compound & symmetry & system & method & longitudinal elastic constant supplied to AMSET [GPa] \\
\hline
monoclinic Cu$_4$MgNb$_2$Te$_8$ & C2 & temperature: 600, bands: hse06, carriers: holes, doping: 19 & strained cells' stresses (r²SCAN) & 42 \\
rhombohedral GeTe & - & temperature: 900, bands: hse06, carriers: electrons, doping: 19 & strained cells' stresses (r²SCAN+rVV10) & 75 \\
cubic HgCdIn$_4$Se$_8$ & F$\bar{4}$3m & temperature: 600, bands: hse06, carriers: holes, doping: 19 & strained cells' stresses (r²SCAN) & 84 \\
rhombohedral BiInGe$_2$Te$_6$ & R3 & temperature: 900, bands: hse06, carriers: electrons, doping: 19 & strained cells' stresses (r²SCAN+rVV10) & 44 \\
BiCuS2 & Pnma & temperature: 600, bands: hse06, carriers: electrons, doping: 19 & strained cells' stresses (r²SCAN+rVV10) & 96 \\
GaAl3Sb4 & P-43m & - & strained cells' stresses (r²SCAN+rVV10) & 101 \\
half-Heusler TiNiSi & - & temperature: 300, bands: hse06, carriers: holes, doping: 19 & strained cells' stresses (r²SCAN) & 311 \\
orthorhombic In$_{16}$O$_{17}$ & Amm2 & - & strained cells' stresses (r²SCAN) & 138 \\